Crystal; System; Functional; Remark; Result
F_O in the TiN(001)/a-HfO2/TiN(001) stack with 5.2 excess O per nm²; 1.9 Å from the electrode's outer plane at interface 1, at a site bonded to 1 Hf + 1 Ti, 8.6×10¹³ per cm²; HSE06; "one site in one model; not checked against measurements"; E_form (EF = electrode Fermi level, μ referenced to molecular F2 and O2) -1.11 eV
N_i in an m-ZrO2(010) stack between TiN(001) electrodes with 5.5 O/nm² in excess; 0.7 Å from the electrode's outer plane at interface 1, 9.2×10¹³ per cm²; LAK; "one site in one model; includes a wider rearrangement of the stack; not checked against measurements"; defect formation energy at the electrode Fermi level, referenced to N2 molecules 1.41 eV